DFT results

crystal  system  method  remark  std. dev. of formation energy over sites, q = +2 [eV]  std. dev. of formation energy over sites, q = 0 [eV]
V_O + 2H defect complex in low-density amorphous InGaZnO4 (4.75 g cm⁻³)  E_F = E_CBM, μ referenced to ½O2 and ½H2  DFT (r2SCAN)  a learned potential made the glass; not checked against measurements  0.47  0.48